| formula | system | method | remark | result |
|---|---|---|---|---|
| (101) surface of α-cristobalite SiO2 with 4.9 Q³ silanols/nm² | band of the O-H stretch of OH bonded to Ru and Si (one mode per cell) at the reacting site before the step O-Ru(EtCp)* + N2H4 → O-Ru(NHNH2)* + EtCpH (earlier: Ru(EtCp)(dmpd) binds at O-H and loses dmpd as Hdmpd; dmpd = 2,4-dimethylpentadienyl), 1.6 nm² cell | rev-vdW-DF2 | - | average interatomic distance in the bonds that stretch 0.974 Å |
| pristine Mo(110) | band of the symmetric Mo-O stretch of O bonded to C and two Mo (mixed with the symmetric Mo-C stretch of C bonded to three Mo, O and W; one mode per cell) at the reacting site after the step W(CO)6 → W(CO)5* + CO*, 1.1 nm² cell | r2SCAN+rVV10 | the product may have lower forms | average interatomic distance in the bonds that stretch 2.151 Å; axial component of the bond's Cartesian interatomic force constant 7.1 eV/Å²; contrib. of named motion to band 54 % |
| amorphous InGaZnO4 with 6.9 OH per nm² | band of the Ga-O stretch of OH bonded to Ga (one mode per cell) at the reacting site before the step O-H* + O-Si(SiCl3)Cl2* → (O)2Si(SiCl3)Cl* + HCl (earlier: Si2Cl6 binds at O-H and loses Cl as HCl; SiCl3 = trichlorosilyl), 1.2 nm² cell | r2SCAN+rVV10 | one small patch, and a learned potential made the glass | average interatomic distance in the bonds that stretch 1.825 Å; axial component of the bond's Cartesian interatomic force constant 16.1 eV/Å² |
| clean monoclinic HfO2(-111) surface | band of the Hf-O stretch of O bonded to Hf and Mo (mixed with the Mo-O stretch of O bonded to three Hf and Mo; Hf-O stretch of O bonded to two Hf and Mo; one mode per cell) at the reacting site after the step MoO2Cl2 → MoO2Cl* + Cl*, 1.3 nm² cell | rev-vdW-DF2 | the product may have lower forms | average interatomic distance in the bonds that stretch 2.299 Å |